DFT results

Crystal; Symmetry; Case; Theory; Remark; Result
rutile (TiO2); -; nickel substitutional on titanium (Ni(Ti)), charge +1, spin 1/2, about C1 symmetry, nucleus: Ti with 6 O at 1.80 to 2.19 Å, 2.19 Å from the atom with the most spin; HSE06; "not checked against measurements; this charge is never the stable one; the ground state is unsure"; "nuclear quadrupole coupling constant C_Q of ⁴⁷Ti 32.9 MHz; asymmetry parameter η 0.39"
wurtzite AlN; P63mc; hafnium–titanium complex (Hf(Al)–Ti(Al)), charge -1, spin 3/2, about C1 symmetry, nucleus: Ti with 4 N at 2.07 to 2.18 Å, part of the defect and with the most spin; PBEsol on HSE06 geometries; "not checked against measurements; the ground state is unsure"; nuclear quadrupole coupling constant C_Q of ⁴⁷Ti -18.6 MHz
HfO2; Pca21; titanium–hydrogen complex (Ti(Hf)–H(i)), charge -2, spin 1/2, about C1 symmetry, nucleus: Ti with 7 O at 2.08 to 2.47 Å, part of the defect and with the most spin; r²SCAN on HSE06 geometries; "not checked against measurements; the electron may be partly the host's own"; nuclear quadrupole coupling constant C_Q of ⁴⁷Ti 46.3 MHz
B1 MgO; -; lithium–titanium complex (Li(Mg)–Ti(Mg)), charge 0, spin 1/2, about Cs symmetry, nucleus: Ti with 6 O at 1.97 to 2.13 Å, part of the defect and with the most spin; DD-PBE0 on HSE06 geometries; not checked against measurements; nuclear quadrupole coupling constant C_Q of ⁴⁷Ti 36.6 MHz